GW (G0W0@PBEsol) gives hexagonal ordered K₀.₅Li₀.₅S (P6₃/mmc) a calculated VBM–CBM gap of 3.2 eV.